AgHgAl2O4 (space group P-6m2) | N12 | electronic DOS in a window of about ±0.2 eV centered on the Fermi energy: 0.419 states/eV per atom
SnSiTe3 (space group P-31m), +1.5% biaxial strain in the (0001) plane | DFT-HSE06 | electronic DOS in a window of about ±0.2 eV centered on the Fermi energy: 0.344 states/eV per atom